Computed values

- 1L-CdBr<sub>2</sub>/1L-HfSe<sub>2</sub>: r2SCAN+rVV10 with HSE06 band edges electron barrier from the lower sheet into the upper 1.24 eV
- half-Heusler ThNiSn(110) deposited on tetragonal CuGaSe<sub>2</sub>(110): r2SCAN+rVV10 with HSE06 band edges valence offset (film less substrate) 0.639 eV, conduction offset (film less substrate) -0.493 eV